| formula | case | theory | remark | energy of the initial state relative to the neutral dangling bond alone, H2 in the gas and an electron at the conduction edge of Si0.75Ge0.25 [eV] | energy of the transition state relative to the neutral dangling bond alone, H2 in the gas and an electron at the conduction edge of Si0.75Ge0.25 [eV] |
|---|---|---|---|---|---|
| SiO2 on Si0.75Ge0.25(001) strained to Si | Si dangling bond (backed by two Si and one Ge, a centre of the Pb family) near the interface, 0.9 Å into the Si0.75Ge0.25 from interface 1, total charge -1, reaction: Si-H + H in a bond of the channel → bare Si + H2 | r²SCAN | one path at one site in one model; the bonds that change differ from those named; the same calculation in HSE06 missed its lab check | -0.13 | 0.69 |